DFT results

Task: estimate the hybrid DFT (HSE06) result for Ag2 Cu1 N4 O12 (P-1, triclinic).
Answer: max. abs. magnetic moment per Cu atom (within atomic spheres) 0.75 μ_B

Q: What does DFT (r2SCAN) give for Ta1 Ti1 W6 (P4/mmm, tetragonal)?
A: The interband contribution to ε2 at 0.5 eV is 63, the interband contribution to ε2 at 0.75 eV is 35, the interband contribution to ε2 at 1 eV is 20, the interband contribution to ε2 at 1.25 eV is 25, the interband contribution to ε2 at 1.5 eV is 29 and the interband contribution to ε2 at 2 eV is 21.

Q: What does DFT (r2SCAN) give for Ag1 Sc2 Zn16 (R3m, rhombohedral)?
A: The EFG tensor eigenvalue Vzz for Ag is -0.93 ×10²¹ V/m² and the ηQ(Ag) is 0.00.

Q: What does DFT (r2SCAN) give for La3CuN (Pnma)?
A: The avg. Bader charge (La) is 1.20 e, the avg. Bader charge (Cu) is -1.78 e and the avg. Bader charge (N) is -1.82 e.

Q: What does r²SCAN+rVV10 give for Ag1 Tb1 Te2 (P-42_1m, tetragonal)?
A: The occupied Te 5p band center relative to the valence band maximum is -2.55 eV.

Task: estimate the DFT (r2SCAN) result for As4 Hf1 Ni4 Ti1 Zr1 (Pm, monoclinic).
Answer: size of the Zr NMR quadrupolar coupling CQ 12.0 MHz, highest nuclear quadrupole resonance frequency of zirconium 3.45 MHz, EFG tensor eigenvalue Vzz for Ti -2.16 ×10²¹ V/m², ηQ(Ti) 0.31, size of the Ti NMR quadrupolar coupling CQ 12.9 MHz and highest nuclear quadrupole resonance frequency of titanium 2.73 MHz

Task: estimate the r²SCAN+rVV10 result for Ge1 Rb1 Te3 (P-1, triclinic).
Answer: distance to the convex hull 8 meV/atom, cohesive energy of the solid 2.97 eV atom⁻¹, ρ 4.85 g cm⁻³ and spin-orbit-corrected formation energy per atom -0.485 eV atom⁻¹

Q: What does DFT (r2SCAN) give for Ba2 C1 F2 N2 (P-3m1, trigonal)?
A: The effective mass of conduction electrons within the a–b plane is 0.59 m₀ and the conduction-band effective mass along c is 0.74 m₀.

Task: estimate the DFT (r2SCAN) result for Cu3Au-type La3In.
Answer: density of states at the Fermi energy 1.19 per eV per atom

Task: estimate the DFT (r2SCAN) result for Y2Ir3Cu (R-3m).
Answer: volume-specific absorption cross-section σ_abs/V of a small sphere in H₂O (400–700 nm) 14 μm²/μm³ and volume-specific absorption cross-section σ_abs/V of a small sphere in H₂O (700–1350 nm) 4.6 μm²/μm³

Task: estimate the r²SCAN shifted to the HSE06 gap result for Bi1 Cu1 Li1 O3 (P-1, triclinic).
Answer: static index of refraction (electronic only) 2.20, ion-clamped dielectric constant 4.84, refractive index at 589 nm 2.32, long-wavelength Δn 0.476, Δn at 589 nm 0.637 and reciprocal dispersive power 12

Q: What does DFT (r2SCAN) give for Au1 In1 S4 Zn2 (I-42m, tetragonal)?
A: The linear pressure coefficient of Eg is 41.7 meV/GPa, the computed band gap volume deformation potential is -3.07 eV, the computed dE_g^dir/d ln V is -3.07 eV and the bulk modulus of elasticity is 73.7 GPa.